Simulation summary

compound	symmetry	system	experimental value	theory	electron band mass [m₀]
CsHgI3	Pmma, #51	-	-	r2SCAN+rVV10, without spin-orbit coupling, over all directions	0.39
Ba2O5Sc2	Ima2, #46	carriers: electrons	-	HSE06 with spin-orbit coupling where it matters, over all directions	0.76
In3SbTe3	Cm, #8	carriers: electrons	-	HSE06 with spin-orbit coupling where it matters, over all directions	0.11
β-N4Si3	-	-	N4Si3 (amorphous): electron mass = 0.5 m_e (film, approximate value)	r2SCAN, without spin-orbit coupling, over all directions	0.51
AsCoS	P213, #198	-	-	r2SCAN, without spin-orbit coupling, over all directions	2.92
Mg2CdO3	P-3m1	-	-	r2SCAN+rVV10, without spin-orbit coupling, over all directions	0.34
InAlP2	P-4m2	-	-	DFT (r2SCAN)	0.43
K3O8Ta	I-42m, #121	-	-	DFT (r2SCAN)	1.72
Ba2O7Ta2	Cmcm, #63	-	-	HSE06 with spin-orbit coupling where it matters, over all directions	1.60
Ge3Mg2O8	P4332, #212	-	-	r2SCAN, without spin-orbit coupling, over all directions	0.36
HfO8S2	Pnma, #62	-	-	r2SCAN+rVV10, without spin-orbit coupling, over all directions	1.55
hexagonal perovskite Ba5O15Ta4	-	-	-	r2SCAN, without spin-orbit coupling, over all directions	1.36